Calculated properties

crystal & space group & system & method & remark & result & experimental value \\
\hline
Hf4NbC2N3 & Cm & (010) surface, 4.5 Å film & PBEsol & - & work function 2.6 eV & - \\
MoSSe & Pnnm & sheet, 1-layer & MVS & - & theoretical smallest direct gap 1.800 eV & - \\
RhPd & - & (0001) film, about 9 Å thick ({0001} on the underlying hexagonal axes), with Ni for the outermost Pd & PBEsol & - & density of states within about 0.2 eV of the Fermi level 2.156 states/eV per atom; spin polarisation near the Fermi level -27.56 %; largest spin moment on one atom 0.677 μB & - \\
half-Heusler RhTiSb & - & - & r2SCAN & - & lattice constant a 6.105 Å; density 7.957 g/cm³; mean distance to the nearest neighbour 2.643 Å; shortest distance between two atoms 2.643 Å & a = 6.088 Å (MgAgAs type) \\
MoLuRa2O6 & I4/mmm & - & MS2 & - & density of states within about 0.4 eV of the Fermi level 0.408 states/eV per atom & - \\
V3Nb5C3N5 & P3m1 & O_C center (next to 6 V), x_O = 11.1% & r2SCAN & - & density of states within about 0.4 eV of the Fermi level 0.429 states/eV per atom & - \\
Sn2Ni4Ca & I4/mcm & (101)-oriented surface, 8.1 Å thick film & HSEsol & doubtful: it includes the strain energy of another functional's geometry & surface energy 1.5 J/m2 & - \\
HfSc2MgN4 & P2/m & neutral V_Sc center (site 2 of 2), supercell size: 32 atoms, reference: pure elements & r2SCAN & - & formation energy 10.2 eV & - \\
AlB3P4 & R3m & neutral V_B center (site 2 of 3), supercell size: 32 atoms, reference: pure elements & PBEsol & - & formation energy 3.2 eV & - \\
W2N3 & P63/mmc & P substituting for N (3-fold site), 1 in 24 & HSE06 & doubtful: it includes the strain energy of another functional's geometry & substitution energy -0.6 eV & - \\
HgPdCs2Cl6 & I4/mmm & (100)-oriented surface, 11.1 Å thick film & optB88-vdW & - & theoretical smallest direct gap 1.185 eV & - \\
Ga2Ni2Ba & I4/mmm & (100)-oriented surface, 8.3 Å thick film & r2SCAN & - & work function 3.2 eV & - \\
MnZrGe & Pnma & (010)-oriented surface, 7.4 Å thick film & SCAN+rVV10 & - & density of states within about 0.2 eV of the Fermi level 0.703 states/eV per atom; spin polarisation near the Fermi level -7.26 %; largest spin moment on one atom 3.765 μB & - \\
Al2Se3 & - & (110) film, roughly 7 angstroms thick & HSEsol & - & theoretical band gap 3.1 eV & - \\
Ni6PdCo3 & P2_1/m & - & N12 & - & net magnetic moment 0.9 μB/atom & - \\
TaSnS4 & P21/m & - & r²SCAN+D3(BJ) & - & lattice constant a 5.868 Å; lattice constant b 3.505 Å; lattice constant c 12.44 Å; density 5.553 g/cm³; mean distance to the nearest neighbour 2.496 Å; β of the conventional cell 90.44 ° & - \\